Q: What does r²SCAN give for Ni2In-type CaH2 (P63/mmc)?
A: The hydrostatic pressure coefficient of the energy gap is 6.5 meV/GPa, the calculated change in band gap per unit volumetric strain is -0.31 eV, the calculated dE_g^dir/d ln V is 1.23 eV and the bulk modulus B is 47.1 GPa.

Q: What does r²SCAN give for MgMoO4 (magnesium molybdate) (I41/amd)?
A: The hydrostatic pressure coefficient of the energy gap is -7.4 meV/GPa, the calculated change in band gap per unit volumetric strain is 0.72 eV, the calculated dE_g^dir/d ln V is 0.72 eV and the bulk modulus B is 96.9 GPa.

Q: What does r²SCAN+U+rVV10 give for VF4 (Pmna)?
A: The hydrostatic pressure coefficient of the energy gap is -21.1 meV/GPa, the calculated change in band gap per unit volumetric strain is 0.41 eV, the calculated dE_g^dir/d ln V is 0.23 eV, the fractional change in magnetic moment per fractional change in volume is 0.03 and the bulk modulus B is 19.4 GPa.

Task: estimate the r²SCAN result for Y2O2(SeO4) (I41/acd).
Answer: hydrostatic pressure coefficient of the energy gap -11.6 meV/GPa, calculated change in band gap per unit volumetric strain 1.46 eV, calculated dE_g^dir/d ln V 1.01 eV and bulk modulus B 126 GPa

Q: What does r²SCAN+rVV10 give for PtS4F (P-1)?
A: The hydrostatic pressure coefficient of the energy gap is -153 meV/GPa, the calculated change in band gap per unit volumetric strain is 1.86 eV, the calculated dE_g^dir/d ln V is 1.92 eV and the bulk modulus B is 12.2 GPa.

Task: estimate the r²SCAN result for GdAlO3 (gadolinium orthoaluminate) (Imma).
Answer: hydrostatic pressure coefficient of the energy gap 10.7 meV/GPa, calculated change in band gap per unit volumetric strain -2.22 eV, calculated dE_g^dir/d ln V -2.43 eV, fractional change in magnetic moment per fractional change in volume 0.02 and bulk modulus B 206 GPa
Experiment gives GdAlO3 (Pnma) a bulk modulus of 203 GPa.

Task: estimate the r²SCAN+rVV10 result for RbFeS2 (Immm).
Answer: hydrostatic pressure coefficient of the energy gap -21.1 meV/GPa, calculated change in band gap per unit volumetric strain 0.41 eV, calculated dE_g^dir/d ln V 0.51 eV, fractional change in magnetic moment per fractional change in volume 0.22 and bulk modulus B 19.3 GPa

Q: What does r²SCAN give for CaSb2O4 (P42/mbc)?
A: The hydrostatic pressure coefficient of the energy gap is 14.9 meV/GPa, the calculated change in band gap per unit volumetric strain is -0.60 eV, the calculated dE_g^dir/d ln V is -0.60 eV and the bulk modulus B is 39.9 GPa.

Q: What does r²SCAN+U give for Sr3Fe2O5Cl2 (I4/mmm)?
A: The hydrostatic pressure coefficient of the energy gap is 2.3 meV/GPa, the calculated change in band gap per unit volumetric strain is -0.15 eV, the calculated dE_g^dir/d ln V is -0.24 eV, the fractional change in magnetic moment per fractional change in volume is 0.04 and the bulk modulus B is 65.4 GPa.

Task: estimate the r²SCAN result for NaBiCr2O8 (I-4m2).
Answer: hydrostatic pressure coefficient of the energy gap 10.9 meV/GPa, calculated change in band gap per unit volumetric strain -0.83 eV, calculated dE_g^dir/d ln V -1.47 eV and bulk modulus B 75.8 GPa

Q: What does r²SCAN+rVV10 give for AuAlTe2 (Pccm)?
A: The hydrostatic pressure coefficient of the energy gap is -296 meV/GPa, the calculated change in band gap per unit volumetric strain is 4.63 eV, the calculated dE_g^dir/d ln V is 3.68 eV and the bulk modulus B is 15.6 GPa.

Q: What does r²SCAN give for Na2ZrSe3 (C2/m)?
A: The hydrostatic pressure coefficient of the energy gap is -46.1 meV/GPa, the calculated change in band gap per unit volumetric strain is 1.79 eV, the calculated dE_g^dir/d ln V is 1.32 eV and the bulk modulus B is 38.8 GPa.